{"compound": "Y2Te3", "space_group": "P2/m", "method": "rev-vdW-DF2", "energy of formation [eV per atom]": -1.40}
{"compound": "PbHfS3", "space_group": "R3c", "method": "r²SCAN+rVV10", "energy of formation [eV per atom]": -1.30}
{"compound": "La7Mg2N8", "space_group": "P6_3/mmc", "method": "r2SCAN", "energy of formation [eV per atom]": -1.38}
{"compound": "BaCu2GeTe4", "space_group": "Cc", "system": "no spin", "method": "r²SCAN+rVV10", "energy of formation [eV per atom]": -0.57}
{"compound": "InBr", "space_group": "Cmcm", "method": "r2SCAN", "energy of formation [eV per atom]": -0.77, "observed": "formation enthalpy -173.8 kJ/mol, or -0.9007 eV/atom (298 K)"}
{"compound": "ZrNb2N", "space_group": "P4/nmm", "method": "r2SCAN", "energy of formation [eV per atom]": -0.97}
{"compound": "Pb5BiTe6", "space_group": "P-3m1", "method": "vdW-DF-cx", "energy of formation [eV per atom]": -0.30}
{"compound": "Lu2ScAl5O12", "space_group": "I4_1/acd", "method": "r2SCAN", "energy of formation [eV per atom]": -3.53}
{"compound": "KV6S8", "space_group": "P-6", "method": "r2SCAN", "energy of formation [eV per atom]": -1.35}
{"compound": "ZnGaGeN3", "space_group": "C222_1", "method": "r2SCAN", "energy of formation [eV per atom]": -0.43}
{"compound": "Rb2AuAl5Sb6", "space_group": "P-4m2", "method": "r2SCAN", "energy of formation [eV per atom]": -0.28}
{"compound": "CsLaCuTe3", "space_group": "Cmcm", "method": "optB86b-vdW", "energy of formation [eV per atom]": -0.96}
{"compound": "monoclinic LaVO4", "method": "r2SCAN", "energy of formation [eV per atom]": -3.28}
{"compound": "AuI", "space_group": "P42/ncm", "method": "r2SCAN", "energy of formation [eV per atom]": -0.09, "observed": "formation enthalpy 0 eV/atom (298 K)"}
{"compound": "LuCuO2", "space_group": "P63/mmc", "method": "r2SCAN", "energy of formation [eV per atom]": -2.57}
{"compound": "ordered Mg0.8Cd0.2Se", "space_group": "P3m1", "method": "r²SCAN+rVV10", "energy of formation [eV per atom]": -1.31}